Calculated properties

* In-Ga-Zn oxide (amorphous, 1:4:1 metal atomic ratio), In atom (bonded to 5 O at 2.06 to 2.20 Å), quenched sample no. 3, free of defects: r2SCAN with semicore states (remark: such values missed their lab check, which had only other elements; a learned potential made the glass) quadrupole coupling C_Q of ¹¹⁵In 315 MHz
* GaAs (F-43m) with Hf on 1.56% of the Ga sites (3.4×10²⁰ cm⁻³), periodic array of neutral dopants, at the undoped r2SCAN lattice, no spin-orbit coupling: r2SCAN (remark: not checked against measurements; dopant states pin the Fermi level, so the carrier count is an estimate) mean energy of the minority-spin Hf d level in the conduction band (above the valence band edge) 1.76 eV, bottom of the minority-spin Hf d level in the conduction band (above the valence band edge) 1.59 eV, top of the minority-spin Hf d level in the conduction band (above the valence band edge) 1.91 eV, filling of the minority-spin Hf d level in the conduction band 0.0 %, share on Hf of the minority-spin Hf d level in the conduction band 45 %
* m-HfO2(001), aminated, with bridging NH2 and bridging OH densities of 3.8 and 3.8 per nm² respectively, band of the antisymmetric Hf-O stretch of OH bonded to two Hf (4 modes per cell), lateral cell size 1.1 nm²: r2SCAN+rVV10 mean length of the stretching bonds 2.143 Å, Cartesian force constant between the bond's two atoms (along the bond) 5.0 eV/Å²
* reaction Cu(P(CH3)3)(acac)* + H* → Cu(P(CH3)3)* + Hacac* on Al/Cu-terminated η2-CuAl(001) (axes b < c < a), Hacac: acetylacetone (enol), acac: acetylacetonate: harmonic transition-state theory on optB88-vdW//rev-vdW-DF2 (remark: the same calculation in rev-vdW-DF2 missed its lab check on barriers; the path's real top is probably higher; only an estimate, as no saddle converged) log10 of the forward rate constant in s⁻¹ (200 °C, per site at unit coverages) -4.2, log10 of the forward rate constant in s⁻¹ (300 °C, per site at unit coverages) -1.2, log10 of the forward rate constant in s⁻¹ (400 °C, per site at unit coverages) 0.9, log10 of the backward rate constant in s⁻¹ (300 °C, per site at unit coverages) -1.0